First-principles data

formula & symmetry & functional & remark & spin-summed Fermi surface area [Å⁻²] & v$_F$ (Fermi-surface average) [×10⁵ m/s] & DOS at E$_F$ [states/(eV atom)] \\
\hline
intermetallic Pt$_7$Cu & Fm$\bar{3}$m & RPBE & not checked against measurements & 59.8 & 5.02 & 1.40 \\